Calculated properties

intermediate in the gas-phase formation of Ir(C$_2$H$_5$)F$_5$ and Zn(C$_2$H$_5$)F from IrF$_6$ and Zn(C$_2$H$_5$)$_2$ via ligand exchange, quartet, whose only reacting bonds are the old Ir-F and the new Zn-F; ωB97X-D3(BJ); r(Zn–F) for the bond made in the reaction: 2.03 angstrom; Zn-F MBO (bond formed on reaction): 0.33